{"compound": "AlAsIn5P5", "space_group": "P3m1, #156", "method": "r2SCAN", "lattice parameter along the a axis [angstrom]": 4.147, "c-axis length [angstrom]": 20.36, "crystallographic density D_x [g/cm^3]": 4.550, "average nearest-neighbor distance ⟨d_NN⟩ [angstrom]": 2.515}
{"compound": "LaCu4In", "space_group": "F-43m", "method": "LDA", "remark": "doubtful: the gap is so narrow that the bands may be crossed or inverted", "calculated E_g (direct) [eV]": 0.498}